Task: estimate the r²SCAN+rVV10 with HSE06 band edges result for a Mg_In center in In2Se2S [C2/m, no. 12] (crystallographic site 4i, (x, y, z) = (0.34, 0, -0.0)) (remark: further charges may be stable; The perfect crystal gains by a distortion that a defect or a carrier set off in another calculation, so it is probably unstable at 0 K, and these numbers are for the undistorted form).
Answer: full width at half maximum of the emission band at 300 K for electron capture at charge 0 0.36 eV

Q: What does HSE06 give for Mg on Si's site next to interstitial Cu in alpha-quartz SiO2 [P3221] (remark: Mg_Si–Cu_i can rearrange into a lower defect)?
A: The spin magnetic moment in the -1 charge state is 0 Bohr magnetons.

Q: What does r²SCAN with HSE06 band edges give for a B_i center in alpha-LaB3O6 (remark: further charges may be stable)?
A: The number of unpaired spins in charge state +3 is 0.00, the number of unpaired spins in charge state +1 is 0.00, the number of unpaired spins in charge state -1 is 0.00, the number of unpaired spins in charge state -2 is 1 and the number of unpaired spins in charge state -3 is 0.00.

Task: estimate the r2SCAN result for a dilute Sn impurity in CoNbAs [Pnma, no. 62] (remark: it replaces As; with a chemical potential of -1.25 eV for the replaced atom).
Answer: solution energy E_sol (elemental solute reference) 0.55 eV